| Formula | Symmetry | Functional | Result |
|---|---|---|---|
| Cs2SrSnI6 | P4/mmm | HSE | calculated smallest direct gap 2.12 eV |
| niobium vanadium oxide NbVO₄ | I4₁md, no. 109 | HSE06+D3 | calculated smallest direct gap 2.42 eV; theoretical density 5.33 g/cm3 |